Formula  Space group  Case  Method  Calculated Eg^dir [eV]
ScGaAl2N4  Pm  -0.5% biaxial strain in the (100) plane  HSE06  4.482